We ran r²SCAN on the Au_i defect in rutile germania (space group P42/mnm, No. 136) and found that its net atomic charge of Au from Bader analysis, defect charge state +5 is 1.67 e, its net atomic charge of Au from Bader analysis, defect charge state +4 is 1.42 e, its net atomic charge of Au from Bader analysis, defect charge state +3 is 1.26 e, its net atomic charge of Au from Bader analysis, defect charge state +2 is 0.86 e and its net atomic charge of Au from Bader analysis, defect charge state +1 is 0.45 e.
We ran r2SCAN+rVV10 on the Au_i defect in 1T-hafnium disulphide and found that its net atomic charge of Au from Bader analysis, defect charge state +3 is 0.51 e, its net atomic charge of Au from Bader analysis, defect charge state +2 is 0.43 e and its net atomic charge of Au from Bader analysis, defect charge state +1 is 0.31 e.
When the Au_Y defect in rhombohedral yttrium oxyfluoride is calculated with r²SCAN, the net atomic charge of Au from Bader analysis, defect charge state 0 is 1.20 e, the net atomic charge of Au from Bader analysis, defect charge state -1 is 0.82 e, the net atomic charge of Au from Bader analysis, defect charge state -2 is 0.37 e and the net atomic charge of Au from Bader analysis, defect charge state -4 is -0.65 e.
When interstitial Au in Ga7AlAs8 (space group F-43m) (an ordered alloy) is calculated with r²SCAN, the net atomic charge of Au from Bader analysis, defect charge state +1 is -0.47 e and the net atomic charge of Au from Bader analysis, defect charge state -1 is -0.36 e.